Simulation summary

According to PBEsol+DMFT, Cl(O) (site 2 of 3) in Fe₄Sr₄O₁₁ (space group Cmmm, no. 65) (1 in 22) (remark: not the ground state) has a maximum long-time d-shell magnetic moment in the paramagnetic phase of 4.518 μB and an instantaneous d-shell moment (maximum over sites) of 4.568 μB.
At the r²SCAN+rVV10 level, In(Mn) in full-Heusler Co₂MnSi (1 in 8) (remark: doubtful: the average over energy may be far from the value at the Fermi level itself, and can even change the other way) shows a spin polarization P close to the Fermi level of 73.18 %.
At the DFT (r2SCAN) level, ScMnAlS4 (space group Imma) shows a maximum site-projected spin moment of 4.442 μB.
According to vdW-DF, the (10-10) surface of Y3NiAl3Ge2 (space group P-62m) (11.9 Å film) (remark: doubtful: it includes the strain energy of another functional's geometry) has a surface energy of 1.02 J/m^2.
According to DFT (PBEsol), ZrSrPI (space group R3m, no. 160) (remark: doubtful: the average over energy may be far from the value at the Fermi level itself, and can even change the other way) has a density of states N(E) averaged over approximately EF ± 0.4 eV of 0.572 states/eV per atom.
According to hybrid DFT (HSE06), Fe substituting for Zr in ZrV2O7 (space group Pa-3) (1 in 4) (remark: doubtful: the run may have ended in a false, metastable or unconverged electronic or spin state) has a calculated gap between the highest occupied and lowest unoccupied levels of 0.000 eV.
At the DFT (r2SCAN) level, BiGdO₃ (space group Cm, no. 8) shows a ΔHf of -2.46 eV per atom.
At the DFT (r2SCAN) level, Ti₂SiWC₄ (space group Cm, no. 8) shows a cell parameter a of 5.598 Å, a cell length b of 3.233 Å, a cell parameter along the c axis of 10.89 Å, a crystallographic density Dx of 5.993 g/cm³, a mean NN distance of 1.972 Å and a mean nearest-neighbour (NN) distance of silicon for a coordination number of 4 of 1.939 Å.
According to hybrid DFT (HSE06), the (010) surface of NaC (space group Immm) (16.2 Å film) has a calculated minimum direct band gap of 4.406 eV.
According to rVV10, a 2D sheet of NiI₃ (space group R-3, no. 148) (1 layer) has an energy of cleavage of 0.35 J/m^2.
According to r²SCAN+D3(BJ), ReMo₄S₉Te (space group Cm, no. 8) has an average interlayer spacing of 6.317 Å.
At the DFT (r2SCAN) level, the (100) surface of TaVSi (space group P4/nmm) (15.8 Å film) shows a work function φ of 4.39 eV.
At the optPBE-vdW level, a (11-20)-oriented surface of PtZrGe (space group P6₃mc, no. 186) (8.6 Å film) shows a density of states N(E) averaged over approximately EF ± 0.2 eV of 0.524 states/eV per atom.
At the DFT (PBEsol) level, Ge(As) (5-fold site) in Ni₃Ca₂As₄ (space group P4mm, no. 99) (1 in 16) shows an energy of substitution of 0.42 eV.
According to hybrid DFT (HSE06), neutral Zn(Pd) in ZnNiPdSr (space group R3m, no. 160) (32-atom cell, from the pure elements) (remark: doubtful: it includes the strain energy of another functional's geometry) has an E_f of 0.81 eV.
At the DFT (PBEsol) level, zinc-blende indium(III) phosphide (space group F-43m, no. 216) shows an aggregate compressional wave velocity VP of 4.777 km/s, a transverse sound velocity vt of the polycrystalline aggregate of 2.591 km/s and an elastic Debye temperature θD of 292.8 K. In the lab, it shows a longitudinal speed of sound of 5.16 km/s, a transverse speed of sound of 3.08 km/s and a Debye temperature of 425 K (quoted as acoustic-phonon Debye temperature, approximate).